First-principles data

Compound	System	Method	Remark	Result
m-HfO₂ (011) slab in vacuum (P21/c, 7 cation layers)	clean surface	r2SCAN+rVV10	not checked against measurements	mean cation q_Bader (cation layer 7 from the higher-E_vac face) 2.58 e
free-standing (101) slab of polar orthorhombic (Pca21) ZrO₂ with 12 cation layers	polar axis [001], no adsorbates, faces labeled by the initial (as-cut) polarization direction	r2SCAN+rVV10	not checked against measurements; the film left that phase as it relaxed, and what it became depends on the search	⟨q_Bader⟩ of cations in cation layer 7 (numbered from the surface that P points to) 2.69 e; ⟨q_Bader⟩ of cations in cation layer 8 (numbered from the surface that P points to) 2.69 e; ⟨q_Bader⟩ of cations in cation layer 9 (numbered from the surface that P points to) 2.68 e; ⟨q_Bader⟩ of cations in cation layer 10 (numbered from the surface that P points to) 2.68 e; ⟨q_Bader⟩ of cations in cation layer 11 (numbered from the surface that P points to) 2.65 e; ⟨q_Bader⟩ of cations in cation layer 12 (numbered from the surface that P points to) 2.60 e
free-standing (101) slab of polar orthorhombic (Pca21) Hf₀.₅Zr₀.₅O₂ with 8 cation layers	c-axis polarization, alternating hafnium and zirconium planes, uptake of 1 NH₂⁻ per 37 Å² on the positive face and as many H⁺ on the negative face	r2SCAN+rVV10	not checked against measurements	⟨q_Bader⟩ of cations in cation layer 7 (numbered from the surface that P points to) 2.67 e; ⟨q_Bader⟩ of cations in cation layer 8 (numbered from the surface that P points to) 2.60 e